PBEsol+SOC run on cubic Al2U (#227) finished: net moment = 0.63 μB per atom
GGA-PBEsol run on tetragonal PtRhScSn (#119) (remark: doubtful: the average over energy may be far from the value at the Fermi level itself, and can even change the other way) finished: density of states within about 0.2 eV of the Fermi level = 0.374 states/eV per atom
r²SCAN run on LaYRh2In4 (C2/m) finished: lattice constant a = 10.11 Å, lattice constant b = 4.467 Å, lattice constant c = 15.92 Å, density = 8.248 g/cm³, mean distance to the nearest neighbour = 2.758 Å, β of the conventional cell = 90.00 °
r²SCAN run on monoclinic Pb5SrTe6 (#12) finished: computed band gap = 1.42 eV